HSE predicts that La on the Hf site complexed with F on the O site in Hf1 O2 (Pca21) (charge -1, spin 1/2, on the O site with 3 Hf at a mean 2.10 Å, about C1 symmetry, nucleus: Hf with 6 O at 2.07 to 2.40 Å and 1 F at 2.15 Å, with the most spin) (remark: hardly checked against measurements for such a metal; this charge is never the stable one; the electron may be partly the host's own; the orbital term is left out, and may be large; the isotropic part lacks core polarization) has a ¹⁷⁷Hf HFC principal value Aii (lowest in magnitude) of 3.07 MHz, a ¹⁷⁷Hf A-tensor eigenvalue of intermediate magnitude of -5.03 MHz and a hafnium-177 hyperfine interaction tensor eigenvalue farthest from zero of 21.7 MHz.